First-principles data

Bi3 In12 Sb1 in P4/mmm by r2SCAN+rVV10 → barycentre of the filled part of the Bi 6p band referenced to the Fermi energy -2.82 eV, number of 5s electrons per antimony atom in filled states 1.7, barycentre of the filled part of the Sb 5s band referenced to the Fermi energy -8.65 eV, number of 5p electrons per antimony atom in filled states 3.2, barycentre of the filled part of the Sb 5p band referenced to the Fermi energy -2.78 eV
Fe1 Mg1 Mn5 O12 in P1 by r2SCAN+U+rVV10 → 44 component of the elastic stiffness tensor in Voigt notation 19.0 GPa, 55 component of the elastic stiffness tensor in Voigt notation 20.4 GPa, 66 component of the elastic stiffness tensor in Voigt notation 124 GPa, 14 component of the elastic stiffness tensor in Voigt notation -0.7 GPa, 15 component of the elastic stiffness tensor in Voigt notation -4.3 GPa, 16 component of the elastic stiffness tensor in Voigt notation 13.0 GPa
Ag2 Ge1 Hg1 S2 Te2 in Fmm2 by r2SCAN+rVV10 → real relative permittivity (n² − k²) at 633 nm 10, imaginary part of the dielectric function at 633 nm 7.0
Br6 I2 Li1 Rb1 in P1 by r2SCAN+rVV10 → number of 4p electrons per rubidium atom in filled states 6.0, barycentre of the filled part of the Rb 4p band referenced to the Fermi energy -10.45 eV, number of 5p electrons per iodine atom in filled states 4.5, barycentre of the filled part of the I 5p band referenced to the Fermi energy -3.55 eV, number of 4p electrons per bromine atom in filled states 5.4, barycentre of the filled part of the Br 4p band referenced to the Fermi energy -2.58 eV
Pt1 Sb2 Sr1 in Cmcm by r2SCAN+rVV10 → (ρλ)_max (worst transport axis) 50.2 ×10⁻¹⁶ Ω m²
B3 Ni1 Ta1 in Cmcm by r2SCAN meta-GGA → mean ε2 over 800–2500 nm (interband only, no Drude term) 40
As1 Ba2 N1 Ni1 in P4/mmm by r2SCAN meta-GGA → EFG V_zz (Ba) 20.9 ×10²¹ V/m², (V_xx − V_yy)/V_zz at the Ba site 0.15, Ba quadrupolar coupling constant C_Q (absolute value) 119 MHz, highest zero-field quadrupole resonance frequency of the Ba nuclei 59.8 MHz, EFG V_zz (Ni) -2.73 ×10²¹ V/m², (V_xx − V_yy)/V_zz at the Ni site 0.00
In2 Rh3 Se2 in R3̄m by r2SCAN meta-GGA → number of 4d electrons per rhodium atom in filled states 8.3, barycentre of the filled part of the Rh 4d band referenced to the Fermi energy -2.41 eV, number of 5s electrons per indium atom in filled states 1.2, barycentre of the filled part of the In 5s band referenced to the Fermi energy -5.52 eV, number of 5p electrons per indium atom in filled states 1.7, barycentre of the filled part of the In 5p band referenced to the Fermi energy -3.43 eV